1. reaction SiH3CH3* → SiH2CH3* + H* on Si-terminated IrSi(011) (axes b < a < c) precovered with 2.5 CH2CHCH2 per nm², 1.57 nm² cell: rev-vdW-DF2 (remark: this method missed its lab check on clean surfaces' barriers; any barrier to entering the layer is left out) energy of the transition state relative to the gas-phase reactant -0.07 eV
2. SiH2I2* → SiHI2* + H* on the Si/Ti-terminated C54-TiSi2(131) surface (lattice parameters a < b < c): RPBE//rev-vdW-DF2 (remark: it probably has a faster way to split) energy of the transition state relative to the gas-phase reactant -0.61 eV